At the DFT-r2SCAN level, tetragonal CuOSeY (space group P4/nmm, tetragonal) shows a formation energy of -2.18 eV/atom.

At the DFT-r2SCAN level, orthorhombic Ba2Ge3Pd (space group Fmmm, orthorhombic) shows a formation energy of -0.74 eV/atom.

According to DFT-r2SCAN, hexagonal CuGaHf (space group P6_3/mmc, hexagonal) has a formation energy of -0.43 eV/atom.

At the DFT-r2SCAN level, ZrCuSiAs-type LaMnAsO (space group P4/nmm) shows a formation energy of -2.20 eV/atom.